DFT results

We ran r²SCAN-D4//ωB97X-D3(BJ) on the gas-phase dissociative ionization e⁻ + SiMe2Cl2 → SiMe2Cl + Cl⁺ + 2 e⁻ (remark: not checked against measurements) and found that its thermochemical threshold Eth(0 K) is 17.85 eV.

We ran PBE0-D3(BJ)//ωB97X-D3(BJ) on the gas-phase dissociative ionization e⁻ + Ge(dmamp)2 → Ge(dmamp)⁺ + dmamp + 2 e⁻ (dmamp: 1-dimethylamino-2-methyl-2-propoxo) (remark: not checked against measurements) and found that its thermochemical threshold Eth(0 K) is 9.04 eV.

We ran ωB97M-V//ωB97X-D3(BJ) on the gas-phase dissociative ionization e⁻ + TiCl3(NMe2) → TiCl3 + NMe2⁺ + 2 e⁻ (remark: not checked against measurements; a ground state's spin is unsure; the ion is taken intact, though it has a lower isomer) and found that its thermochemical threshold Eth(0 K) is 11.71 eV.

When the gas-phase dissociative electron attachment e⁻ + AsCl2(OEt) → AsCl(OEt) + Cl⁻ is calculated with CCSD(T)//ωB97X-D3(BJ) (remark: not checked against measurements), the thermochemical threshold Eth(0 K) is -0.13 eV.

We ran B2GP-PLYP-D3(BJ)//ωB97X-D3(BJ) on the gas-phase dissociative electron attachment e⁻ + BEt → B⁻ + C2H5 (remark: not checked against measurements) and found that its thermochemical threshold Eth(0 K) is 3.41 eV.

When the gas-phase dissociative ionization e⁻ + SiHEt3 → SiEt3 + H⁺ + 2 e⁻ is calculated with PBE0-D3(BJ)//ωB97X-D3(BJ) (remark: not checked against measurements), the thermochemical threshold Eth(0 K) is 17.42 eV.

We ran ωB97M-V//ωB97X-D3(BJ) on gas-phase negative ion formation via e⁻ + WO2(NH2) → WO(NH2) + O⁻ (remark: not checked against measurements) and found that its thermochemical threshold Eth(0 K) is 5.92 eV.

We ran r²SCAN-D4//ωB97X-D3(BJ) on the gas-phase electron-impact dissociative ionization Ir(C2H4)(CO) + e⁻ → CO⁺ + Ir(C2H4) + 2e⁻ (remark: not checked against measurements) and found that its thermochemical threshold Eth(0 K) is 16.54 eV.

When gas-phase dissociative attachment (e + Si(CF3)F2 → CF3 + SiF2⁻) is calculated with PBE0-D3(BJ)//ωB97X-D3(BJ) (remark: not checked against measurements), the thermochemical threshold Eth(0 K) is 1.02 eV.

When Ir(PF3)4⁺ formation from gas-phase IrH(PF3)4 (e⁻ + IrH(PF3)4 → Ir(PF3)4⁺ + H + 2e⁻) is calculated with B2GP-PLYP-D3(BJ)//ωB97X-D3(BJ) (remark: not checked against measurements), the thermochemical threshold Eth(0 K) is 10.51 eV.

When the gas-phase ion-pair formation e⁻ + ZrCl2(NMe2) → ZrCl(NMe2)⁺ + Cl⁻ + e⁻ is calculated with r²SCAN-D4//ωB97X-D3(BJ) (remark: not checked against measurements), the thermochemical threshold Eth(0 K) is 8.01 eV.

We ran PBE0-D3(BJ)//ωB97X-D3(BJ) on the gas-phase ion-pair formation e⁻ + ZrCl3(NHtBu) → ZrCl3⁻ + NHtBu⁺ (rearranged) + e⁻ (remark: not checked against measurements; a ground state's spin is unsure) and found that its thermochemical threshold Eth(0 K) is 7.74 eV.

When the gas-phase dissociative ionization e⁻ + GaCl2(OiPr) → GaCl(OiPr) + Cl⁺ + 2 e⁻ is calculated with r²SCAN-D4//ωB97X-D3(BJ) (remark: not checked against measurements), the thermochemical threshold Eth(0 K) is 17.17 eV.

When the gas-phase dissociative electron attachment e⁻ + Ru(C2Me2)(CO)3 → Ru(C2Me2)(CO)2⁻ + CO (C2Me2: 2-butyne) is calculated with r²SCAN-D4//ωB97X-D3(BJ) (remark: not checked against measurements), the thermochemical threshold Eth(0 K) is 0.30 eV.

When gas-phase negative ion formation via e⁻ + NiCl(NH2) → Ni(NH2) + Cl⁻ is calculated with CCSD(T)//ωB97X-D3(BJ) (remark: not checked against measurements; spin-contaminated), the thermochemical threshold Eth(0 K) is 0.68 eV.

When the reaction SbCl2Br(g) + e⁻ → SbClBr⁻(g) + Cl(g) is calculated with B2GP-PLYP-D3(BJ)//ωB97X-D3(BJ) (remark: not checked against measurements; a ground state's spin is unsure), the thermochemical threshold Eth(0 K) is 1.39 eV.